Relaxed structures from a DFT study of these cases:
- (cyclopentadienyl)tris(dimethylamido)hafnium adsorbed on a full inhibitor layer of octylphosphonic acid (bound by OctPO3H2 → PC8H18O3* + ½ H2; 5.4 per nm²) on bare Cu(111)
- the reaction HfCp(NMe2)3 → Hf(C5H5)(NMe2)2* + NMe2* (HfCp(NMe2)3 = (cyclopentadienyl)tris(dimethylamido)hafnium) at a full inhibitor layer of octylphosphonic acid (bound by OctPO3H2 → PC8H18O3* + ½ H2; 5.4 per nm²) on bare Cu(111)
- the reaction HfCp(NMe2)3 → C11H22HfN3* + H* (by C-H scission; HfCp(NMe2)3 = (cyclopentadienyl)tris(dimethylamido)hafnium) at a full inhibitor layer of octylphosphonic acid (bound by OctPO3H2 → PC8H18O3* + ½ H2; 5.4 per nm²) on bare Cu(111)
- the reaction [C8H17O3P]H* + HfCp(NMe2)3 → [C8H17O3P]Hf(C5H5)(NMe2)2* + HNMe2 (HfCp(NMe2)3 = (cyclopentadienyl)tris(dimethylamido)hafnium) at a full inhibitor layer of octylphosphonic acid (bound by OctPO3H2 → PC8H18O3* + ½ H2; 5.4 per nm²) on bare Cu(111)
- (cyclopentadienyl)tris(dimethylamido)hafnium adsorbed on a full inhibitor layer of octylphosphonic acid (bound by OctPO3H2 → PC8H18O3* + ½ H2; 5.4 per nm²), less one molecule per cell, on bare Cu(111)
- the reaction [C8H17O3P]H* + HfCp(NMe2)3 → [C8H17O3P]Hf(C5H5)(NMe2)2* + HNMe2 (HfCp(NMe2)3 = (cyclopentadienyl)tris(dimethylamido)hafnium) at a full inhibitor layer of octylphosphonic acid (bound by OctPO3H2 → PC8H18O3* + ½ H2; 5.4 per nm²), less one molecule per cell, on bare Cu(111)
- the reaction HfCp(NMe2)3 → Hf(C5H5)(NMe2)2* + NMe2* (HfCp(NMe2)3 = (cyclopentadienyl)tris(dimethylamido)hafnium) at a full inhibitor layer of octylphosphonic acid (bound by OctPO3H2 → PC8H18O3* + ½ H2; 5.4 per nm²), less one molecule per cell, on bare Cu(111)
- the reaction HfCp(NMe2)3 → C11H22HfN3* + H* (by C-H scission; HfCp(NMe2)3 = (cyclopentadienyl)tris(dimethylamido)hafnium) at a full inhibitor layer of octylphosphonic acid (bound by OctPO3H2 → PC8H18O3* + ½ H2; 5.4 per nm²), less one molecule per cell, on bare Cu(111)

They can include metastable forms and reference structures, such as a clean host or a free molecule. Learned potentials proposed many of the starting structures, and made any amorphous part.

A slab (C67Cu108H149HfN3O21P7), relaxed in r2SCAN+rVV10 with the first 54 atoms held:
356
Lattice="13.0813 0 0 -6.5407 11.3288 0 0 0 37.5" pbc="T T F"
Cu 2.907 0 6
Cu 7.267 0 6
Cu 11.628 0 6
Cu 0.727 1.259 6
Cu 5.087 1.259 6
Cu 9.448 1.259 6
Cu -1.454 2.518 6
Cu 2.907 2.518 6
Cu 7.267 2.518 6
Cu 0.727 3.776 6
Cu 5.087 3.776 6
Cu 9.448 3.776 6
Cu -1.454 5.035 6
Cu 2.907 5.035 6
Cu 7.267 5.035 6
Cu -3.634 6.294 6
Cu 0.727 6.294 6
Cu 5.087 6.294 6
Cu -1.454 7.553 6
Cu 2.907 7.553 6
Cu 7.267 7.553 6
Cu -3.634 8.811 6
Cu 0.727 8.811 6
Cu 5.087 8.811 6
Cu -5.814 10.07 6
Cu -1.453 10.07 6
Cu 2.907 10.07 6
Cu 1.454 0 8.056
Cu 5.814 0 8.056
Cu 10.174 0 8.056
Cu -0.727 1.259 8.056
Cu 3.634 1.259 8.056
Cu 7.994 1.259 8.056
Cu 1.454 2.518 8.056
Cu 5.814 2.518 8.056
Cu 10.174 2.518 8.056
Cu -0.727 3.776 8.056
Cu 3.634 3.776 8.056
Cu 7.994 3.776 8.056
Cu -2.907 5.035 8.056
Cu 1.454 5.035 8.056
Cu 5.814 5.035 8.056
Cu -0.727 6.294 8.056
Cu 3.634 6.294 8.056
Cu 7.994 6.294 8.056
Cu -2.907 7.553 8.056
Cu 1.454 7.553 8.056
Cu 5.814 7.553 8.056
Cu -5.087 8.811 8.056
Cu -0.727 8.811 8.056
Cu 3.634 8.811 8.056
Cu -2.907 10.07 8.056
Cu 1.454 10.07 8.056
Cu 5.814 10.07 8.056
Cu 4.332 0.008 10.117
Cu 2.17 1.235 10.088
Cu 10.908 1.239 10.118
Cu 6.524 1.26 10.119
Cu -0.012 2.52 10.098
Cu 4.35 2.493 10.088
Cu 8.706 2.51 10.116
Cu 10.892 3.731 10.105
Cu 2.173 3.775 10.118
Cu 6.532 3.752 10.098
Cu 0.008 5.012 10.087
Cu 4.349 5.034 10.101
Cu 8.72 5.012 10.083
Cu -2.193 6.291 10.094
Cu 6.533 6.292 10.104
Cu -0.016 7.543 10.075
Cu 4.341 7.525 10.141
Cu 8.71 7.559 10.097
Cu -2.194 8.799 10.099
Cu 2.175 8.775 10.127
Cu 6.541 8.795 10.143
Cu 4.337 10.048 10.076
Cu -0.006 10.051 10.075
Cu 2.176 11.309 10.086
Cu 6.521 11.281 10.105
Cu 2.187 6.271 10.153
Cu -4.375 10.064 10.179
Cu 0.705 1.231 12.036
Cu -1.465 5.014 12.048
Cu 9.416 1.22 12.089
Cu 2.879 2.489 12.077
Cu 5.067 3.746 12.058
Cu 7.252 4.986 12.062
Cu 0.68 6.26 12.075
Cu 9.433 6.255 12.073
Cu -1.495 7.52 12.141
Cu 0.667 8.841 12.117
Cu 5.048 8.78 12.087
Cu -1.444 10.099 12.058
Cu 2.844 10.06 12.139
Cu 0.724 11.305 12.092
Cu 5.045 11.304 12.12
Cu 2.872 0.019 12.231
Cu 5.098 1.258 12.176
Cu 7.277 2.503 12.192
Cu 11.628 2.461 12.194
Cu 0.712 3.759 12.166
Cu 9.49 3.773 12.152
Cu 2.91 5.002 12.21
Cu 5.118 6.277 12.164
Cu 2.88 7.528 12.23
Cu 7.285 7.556 12.156
Cu -3.584 8.837 12.163
Cu 7.259 10.059 12.249
O 0.083 7.538 13.711
O 4.497 10.027 13.75
O 8.216 6.745 13.862
O 5.083 1.399 14.128
O 3.521 4.37 14.072
O 5.392 6.062 14.147
O -3.016 8.445 14.119
O 7.427 2.662 14.185
O 0.692 3.792 14.17
O 9.638 3.946 14.201
O 2.555 7.727 14.203
O 6.969 10.096 14.227
O 2.77 0.334 14.251
O -1.117 2.039 14.253
H 10.535 1.647 14.688
H 5.505 7.464 14.746
O 9.547 1.499 14.849
H 1.055 5.161 14.829
P -3.823 7.341 14.812
P 1.191 7.407 14.784
H -2.26 9.633 14.774
P 5.604 9.754 14.796
P 4.147 0.501 14.906
P 8.767 2.875 14.861
H 6.074 3.331 14.924
P 4.6 5.006 14.937
H 9.994 5.297 14.864
H 1.558 1.143 15.007
P -0.009 2.747 15.034
O -1.719 10.415 15.105
O -2.874 6.184 15.3
O 5.535 8.289 15.331
O 1.134 5.976 15.416
O 5.556 3.913 15.543
O 0.994 1.699 15.628
H 0.681 9.47 15.834
H 7.87 8.819 15.95
H 11.807 0.384 16.089
H -1.312 4.371 16.111
H 3.407 6.625 16.147
C 0.811 8.445 16.196
C -4.529 8.041 16.294
C 5.294 10.649 16.318
H 3.428 2.143 16.397
C 4.02 5.776 16.447
H -1.309 8.115 16.353
C 3.921 1.179 16.546
C -0.613 3.615 16.487
H 7.795 4.216 16.483
H 3.153 10.576 16.532
C 8.448 3.341 16.551
H 7.205 6.393 16.636
H 7.052 1.699 16.764
H 1.7 8.435 16.836
H -3.707 8.553 16.807
H 0.245 4.178 16.869
H 2.521 4.282 16.877
H 4.913 6.196 16.923
H 6.187 10.489 16.937
H -4.28 11.175 16.93
H 4.907 1.397 16.964
H 9.378 3.675 17.014
C -0.419 7.961 16.968
H 3.971 9.098 17.014
H -0.347 6.88 17.125
C 4.035 10.19 17.055
H 10.991 2.221 17.234
C 7.867 7.042 17.222
C 7.768 2.251 17.384
C 3.279 4.86 17.416
C 3.099 0.289 17.479
C -1.244 2.804 17.614
H 8.513 1.519 17.716
H 8.623 6.393 17.679
H 3.979 4.133 17.845
H 6.202 8.243 17.834
H -2.824 10.783 17.831
H -0.524 2.075 18.003
H 1.846 6.307 18.084
H 6.245 3.512 18.177
H -0.704 9.724 18.187
H 1.945 1.902 18.27
H -2.374 4.498 18.325
C 7.054 7.741 18.306
C -0.593 8.639 18.32
C 2.614 5.661 18.528
H -2.707 8.267 18.512
C 4.018 10.625 18.516
H 10.621 0.388 18.587
C 7.05 2.878 18.569
C 2.551 1.076 18.66
C -1.721 3.719 18.742
H 7.663 8.533 18.763
H 1.882 10.539 18.774
H 6.003 5.966 18.948
H 0.315 8.496 18.919
H 3.354 6.332 18.985
H 4.917 10.239 19.015
H 5.829 1.166 19.072
H 7.738 3.558 19.09
H -1.697 6.988 19.144
C -1.789 8.081 19.082
H -5.657 11.105 19.05
H 3.378 1.54 19.213
H 1.298 4.076 19.156
H -0.862 4.258 19.16
H 2.71 9.042 19.151
C 2.782 10.135 19.256
H 9.806 2.396 19.417
C 6.552 6.806 19.398
C 1.71 0.237 19.609
C 6.477 1.896 19.577
C 1.985 4.8 19.613
C 10.622 2.986 19.853
H 7.409 6.359 19.921
H 4.786 7.935 19.883
H 7.288 1.314 20.032
H -4.228 10.734 20.001
H 2.763 4.197 20.101
H 4.87 3.18 20.179
H 0.435 6.184 20.183
H 11.295 2.258 20.326
H 0.553 1.879 20.37
H 9.35 4.619 20.431
C 5.655 7.512 20.407
H -2.007 9.746 20.43
C -1.96 8.649 20.483
H -4.09 8.356 20.575
C 5.688 2.624 20.656
C 1.246 5.618 20.664
C 2.771 10.492 20.737
C 1.145 1.044 20.768
H 6.193 8.372 20.829
H 9.4 0.252 20.853
C 10.041 3.913 20.912
H 0.632 10.426 20.975
H 6.33 3.386 21.118
H 4.614 5.764 21.111
H 1.931 6.37 21.078
H -1.073 8.416 21.086
H -3.16 7.025 21.234
C -3.205 8.121 21.182
H 3.662 10.066 21.217
H 5.984 11.119 21.165
H 4.484 0.952 21.293
H 1.97 1.506 21.326
H 1.436 8.914 21.335
H -0.029 4.044 21.398
H -2.243 4.526 21.351
C 5.173 6.61 21.534
C 1.522 10.003 21.459
H 8.547 2.511 21.566
C 0.289 0.22 21.718
C 5.117 1.729 21.744
C 0.678 4.78 21.8
C 9.307 3.163 22.016
H 6.04 6.172 22.046
H 3.453 7.797 22.039
H -5.665 10.697 22.086
H 5.935 1.195 22.247
H 3.495 3.035 22.25
H 1.484 4.191 22.257
H -0.832 6.178 22.438
H -0.804 1.878 22.54
H 10.007 2.492 22.533
H 7.921 4.724 22.512
H -3.39 9.782 22.529
C 4.3 7.329 22.555
C -3.396 8.685 22.582
H 7.524 8.505 22.66
C 4.308 2.513 22.768
C -0.236 1.014 22.906
C -0.005 5.607 22.881
C 1.5 10.342 22.944
C 8.633 4.073 23.034
H 4.869 8.157 22.998
H 8.142 0.099 23.066
H 4.938 3.3 23.2
H 3.169 5.607 23.223
C -4.68 8.209 23.244
H -2.536 8.412 23.204
H -0.658 10.293 23.183
H 0.706 6.351 23.26
H 8.387 7.118 23.32
H 4.546 11.14 23.303
H 2.38 9.901 23.427
H 3.095 0.856 23.461
H 0.611 1.431 23.465
H 9.382 4.738 23.482
C 3.786 6.403 23.648
H 0.14 8.77 23.563
C 0.235 9.857 23.64
H 7.178 2.607 23.69
H -1.276 4.045 23.694
C 11.972 0.176 23.829
C 3.74 1.638 23.874
C -0.517 4.755 24.034
C 7.914 3.289 24.124
H 4.614 5.926 24.18
H 5.982 10.632 24.195
H -4.791 8.621 24.251
H 4.538 1.14 24.431
H 3.189 6.939 24.389
H 0.297 4.175 24.478
H 3.145 2.215 24.586
H 11.634 0.747 24.698
H 8.621 2.686 24.701
H 0.23 10.118 24.701
H 7.39 3.946 24.821
H -0.961 5.364 24.824
H 6.157 7.911 25.032
H -3.053 10.139 24.962
H 1.486 0.157 25.475
H -2.928 6.308 25.533
H 8.391 6.256 25.517
C -3.005 9.835 26.017
C 9.266 6.077 26.145
C 5.947 7.881 26.092
H -2.587 8.829 26.064
H 9.305 5.001 26.375
H 5.383 9.99 26.535
H -2.301 10.524 26.511
C -4.877 11.209 26.526
H 6.319 5.751 26.628
N -4.31 9.881 26.647
H 2.34 0.64 26.948
C 6.03 6.747 26.929
C 5.544 8.983 26.888
H -5.827 11.288 27.061
N -3.854 6.885 27.345
H -1.767 6.785 27.676
Hf 7.874 8.369 27.687
C -2.718 6.584 28.194
C 5.679 7.143 28.24
C 5.376 8.524 28.216
H -2.704 5.522 28.486
H -3.37 10.383 29.031
H 5.644 6.495 29.103
H -2.745 7.188 29.101
H 5.083 9.124 29.064
N -4.794 8.944 29.604
C -3.818 9.968 29.934
H -4.278 10.793 30.501
H 6.96 7.648 30.603
H -3.01 9.562 30.562
C 7.693 8.426 30.818
H 7.191 9.218 31.396
H 8.456 7.986 31.478

A slab (C67Cu108H149HfN3O21P7), relaxed in r2SCAN+rVV10 with the first 54 atoms held:
356
Lattice="13.0813 0 0 -6.5407 11.3288 0 0 0 37.5" pbc="T T F"
Cu 2.907 0 6
Cu 7.267 0 6
Cu 11.628 0 6
Cu 0.727 1.259 6
Cu 5.087 1.259 6
Cu 9.448 1.259 6
Cu -1.454 2.518 6
Cu 2.907 2.518 6
Cu 7.267 2.518 6
Cu 0.727 3.776 6
Cu 5.087 3.776 6
Cu 9.448 3.776 6
Cu -1.454 5.035 6
Cu 2.907 5.035 6
Cu 7.267 5.035 6
Cu -3.634 6.294 6
Cu 0.727 6.294 6
Cu 5.087 6.294 6
Cu -1.454 7.553 6
Cu 2.907 7.553 6
Cu 7.267 7.553 6
Cu -3.634 8.811 6
Cu 0.727 8.811 6
Cu 5.087 8.811 6
Cu -5.814 10.07 6
Cu -1.453 10.07 6
Cu 2.907 10.07 6
Cu 1.454 0 8.056
Cu 5.814 0 8.056
Cu 10.174 0 8.056
Cu -0.727 1.259 8.056
Cu 3.634 1.259 8.056
Cu 7.994 1.259 8.056
Cu 1.454 2.518 8.056
Cu 5.814 2.518 8.056
Cu 10.174 2.518 8.056
Cu -0.727 3.776 8.056
Cu 3.634 3.776 8.056
Cu 7.994 3.776 8.056
Cu -2.907 5.035 8.056
Cu 1.454 5.035 8.056
Cu 5.814 5.035 8.056
Cu -0.727 6.294 8.056
Cu 3.634 6.294 8.056
Cu 7.994 6.294 8.056
Cu -2.907 7.553 8.056
Cu 1.454 7.553 8.056
Cu 5.814 7.553 8.056
Cu -5.087 8.811 8.056
Cu -0.727 8.811 8.056
Cu 3.634 8.811 8.056
Cu -2.907 10.07 8.056
Cu 1.454 10.07 8.056
Cu 5.814 10.07 8.056
Cu 4.332 0.01 10.125
Cu 2.169 1.235 10.087
Cu 10.911 1.238 10.115
Cu 6.52 1.258 10.123
Cu -0.012 2.521 10.097
Cu 4.351 2.491 10.084
Cu 8.709 2.511 10.108
Cu 10.89 3.731 10.111
Cu 2.171 3.776 10.112
Cu 6.544 3.751 10.092
Cu 0.006 5.015 10.087
Cu 4.348 5.035 10.094
Cu 8.723 5.01 10.086
Cu -2.192 6.292 10.094
Cu 6.535 6.289 10.106
Cu -0.016 7.545 10.074
Cu 4.344 7.523 10.141
Cu 8.711 7.559 10.097
Cu -2.193 8.801 10.101
Cu 2.176 8.776 10.127
Cu 6.542 8.793 10.141
Cu 4.338 10.047 10.075
Cu -0.007 10.051 10.076
Cu 2.174 11.305 10.084
Cu 6.522 11.281 10.107
Cu 2.186 6.272 10.151
Cu -4.374 10.063 10.181
Cu 0.709 1.235 12.037
Cu 5.086 3.745 12.031
Cu -1.469 5.018 12.05
Cu 9.421 1.219 12.071
Cu 2.885 2.496 12.069
Cu 7.258 4.981 12.071
Cu 0.679 6.267 12.075
Cu 9.434 6.256 12.071
Cu -1.495 7.524 12.141
Cu 0.667 8.844 12.115
Cu 5.05 8.779 12.085
Cu -1.445 10.108 12.064
Cu 2.847 10.062 12.143
Cu 0.722 11.303 12.094
Cu 5.046 11.304 12.124
Cu 2.873 0.024 12.233
Cu 5.093 1.267 12.207
Cu 7.28 2.497 12.182
Cu 11.625 2.459 12.195
Cu 0.71 3.764 12.158
Cu 9.488 3.77 12.169
Cu 2.915 4.999 12.198
Cu 5.121 6.268 12.166
Cu 2.885 7.53 12.224
Cu 7.284 7.557 12.156
Cu -3.582 8.838 12.168
Cu 7.26 10.06 12.247
O 0.107 7.542 13.709
O 4.496 10.024 13.751
O 8.198 6.752 13.86
O 7.518 2.401 14.123
O 3.365 4.46 14.098
O 5.365 6.025 14.149
O -3.008 8.427 14.131
O 5.004 1.475 14.21
O -1.09 2.042 14.233
O 0.645 3.86 14.155
O 9.591 3.896 14.207
O 2.579 7.737 14.197
O 6.97 10.069 14.225
O 2.729 0.334 14.266
H 5.482 7.451 14.743
H 10.614 1.664 14.776
P -3.831 7.326 14.812
P 1.216 7.432 14.785
H -2.268 9.644 14.762
P 5.602 9.74 14.795
P 4.089 0.507 14.944
P 8.763 2.788 14.878
H 5.375 2.949 14.888
P 4.525 4.994 14.92
H 1.075 5.204 14.852
H 9.943 5.258 14.859
H 1.532 1.201 15.02
P -0.025 2.803 15.025
O 9.659 1.499 15.058
O -1.73 10.439 15.074
O -2.902 6.147 15.284
O 5.521 8.272 15.328
O 5.42 3.797 15.414
O 1.151 6.014 15.444
O 1.004 1.789 15.64
H 0.688 9.514 15.788
H 7.869 8.806 15.951
H 11.847 0.372 16.1
H -1.357 4.42 16.063
H 3.497 6.665 16.205
C 0.828 8.498 16.172
H 7.589 4.159 16.332
C -4.526 8.032 16.298
H -1.285 8.113 16.318
C 5.313 10.635 16.323
H 3.396 2.118 16.478
C 8.301 3.349 16.506
C -0.662 3.672 16.46
C 4.056 5.766 16.467
H 3.173 10.578 16.52
C 3.853 1.133 16.604
H 7.222 6.381 16.676
H 6.954 1.686 16.788
H 0.188 4.246 16.846
H 1.714 8.513 16.816
H -3.701 8.552 16.796
H 2.496 4.332 16.888
H 4.987 6.111 16.93
H 6.203 10.451 16.938
H 4.842 1.303 17.04
H 9.178 3.783 16.994
C -0.399 8.019 16.95
H 3.981 9.107 17.049
H -4.414 11.206 16.961
C 4.047 10.2 17.061
H 10.933 2.291 17.21
H -0.297 6.949 17.164
C 7.878 7.048 17.248
C 7.658 2.277 17.384
C 3.273 4.881 17.431
C 2.987 0.265 17.517
C -1.308 2.88 17.591
H 8.424 1.577 17.739
H 8.639 6.413 17.718
H 6.202 8.246 17.829
H 3.938 4.128 17.868
H -2.98 10.724 17.858
H -0.591 2.162 18.007
H 6.108 3.525 18.149
H 1.904 6.396 18.072
H -0.756 9.831 18.072
H -2.459 4.58 18.244
H 1.943 1.942 18.328
C 7.059 7.767 18.315
C -0.608 8.759 18.263
H 10.622 0.439 18.549
C 2.63 5.713 18.532
H -2.706 8.308 18.468
C 4.018 10.675 18.509
C 6.935 2.929 18.553
C 2.488 1.07 18.71
C -1.802 3.821 18.689
H 7.659 8.579 18.749
H 1.88 10.605 18.752
H 0.301 8.681 18.873
H 7.61 3.648 19.038
H 6.029 5.999 19.005
H 3.394 6.348 19.001
H 4.911 10.301 19.027
H 5.77 1.205 19.144
H 1.233 4.19 19.133
H -0.952 4.38 19.1
C -1.784 8.199 19.05
H -5.818 11.234 19.094
H -1.647 7.116 19.18
H 2.698 9.114 19.177
H 3.346 1.47 19.268
C 2.774 10.209 19.252
H 9.736 2.497 19.392
C 6.562 6.859 19.433
C 6.405 1.972 19.609
C 1.935 4.891 19.605
C 1.585 0.293 19.654
C 10.541 3.111 19.816
H 4.789 7.998 19.857
H 7.419 6.441 19.978
H -4.424 10.743 20.043
H 7.241 1.43 20.07
H 2.67 4.265 20.128
H 0.423 6.342 20.089
H 4.768 3.228 20.199
H 11.221 2.408 20.317
H 9.23 4.734 20.341
H -2.085 9.93 20.297
H 0.61 2.049 20.413
C 5.643 7.584 20.409
C -1.984 8.841 20.413
H -4.101 8.467 20.539
C 1.194 5.759 20.612
C 5.614 2.715 20.677
C 2.753 10.607 20.722
H 9.382 0.37 20.808
C 1.091 1.146 20.814
C 9.942 4.064 20.842
H 6.172 8.451 20.829
H 1.893 6.495 21.031
H -1.089 8.686 21.028
H 0.613 10.559 20.96
H 6.241 3.512 21.099
H 4.585 5.847 21.114
C -3.201 8.291 21.141
H 12.323 0.107 21.156
H -2.353 4.714 21.247
H -3.11 7.199 21.225
H 3.64 10.193 21.22
H -0.148 4.238 21.333
H 4.485 1.023 21.395
H 1.952 1.503 21.395
H 1.407 9.049 21.352
C 5.125 6.704 21.539
C 1.501 10.14 21.452
H 8.486 2.659 21.575
C 0.115 0.432 21.737
C 0.553 4.975 21.746
C 5.096 1.839 21.807
H 3.408 7.928 21.941
C 9.242 3.341 21.985
H 5.973 6.278 22.093
H -5.963 10.845 22.13
H -0.967 6.418 22.225
H 5.943 1.353 22.309
H 3.435 3.099 22.313
H 1.32 4.389 22.27
H -0.731 2.25 22.503
H 9.966 2.703 22.509
H 7.826 4.882 22.466
C 4.212 7.444 22.509
C -3.399 8.881 22.528
H -3.484 9.973 22.453
C -0.175 5.864 22.746
H 7.545 8.525 22.681
C 4.278 2.62 22.827
C -0.348 1.303 22.898
C 1.482 10.511 22.93
H 8.128 0.27 23.029
C 8.575 4.273 22.988
H 4.775 8.258 22.982
H 3.015 5.745 23.118
H 0.524 6.62 23.122
H -2.502 8.69 23.129
H 10.762 0.441 23.155
H 4.886 3.44 23.226
C -4.617 8.307 23.234
H -0.676 10.477 23.17
H 8.549 7.218 23.297
H 9.321 4.976 23.379
H 2.361 10.077 23.422
H 0.516 1.566 23.52
H 3.135 0.941 23.588
H -1.463 4.32 23.563
C 3.614 6.537 23.575
H 0.115 8.96 23.59
C 0.215 10.049 23.638
C 11.66 0.636 23.746
H 7.187 2.802 23.768
C -0.766 5.086 23.913
C 3.763 1.753 23.966
C 7.924 3.519 24.139
H 5.471 11.004 24.132
H 4.396 6.061 24.171
H -4.727 8.697 24.248
H 2.973 7.092 24.264
H 4.589 1.294 24.515
H 0.02 4.577 24.479
H 11.374 1.253 24.601
H -1.306 5.74 24.601
H 3.167 2.329 24.677
H 8.671 2.957 24.707
H 0.209 10.337 24.692
H 7.412 4.191 24.831
H 7.053 6.642 24.862
H -5.16 10.938 24.933
H 5.791 8.988 25.107
H -2.869 9.937 25.168
C 6.464 6.954 25.712
H -3.656 6.649 25.809
C 5.791 8.195 25.84
C -5.187 10.875 26.035
C -3.063 9.827 26.247
H -6.237 10.862 26.341
H 1.794 0.48 26.417
N -4.478 9.715 26.533
H -2.524 8.946 26.601
H -2.624 10.712 26.736
H 9.589 5.158 26.758
C -3.286 6.24 26.757
H -2.192 6.363 26.751
C 6.215 6.198 26.879
H 6.603 5.213 27.092
C 5.138 8.21 27.09
Hf 7.654 8.194 27.539
H 4.554 9.024 27.494
C 5.409 6.977 27.737
N -3.884 6.919 27.888
H 5.063 6.68 28.715
C -3.373 6.416 29.143
H -2.286 6.566 29.223
H -3.786 9.637 29.236
H 9.524 5.336 29.254
N 7.291 8.979 29.385
H 5.298 8.574 29.907
C -4.648 9.718 29.904
H -3.851 6.926 29.979
H -4.877 10.788 30.022
C 6.176 9.088 30.294
H 5.902 10.139 30.469
H -4.341 9.334 30.889
H 6.415 8.655 31.277
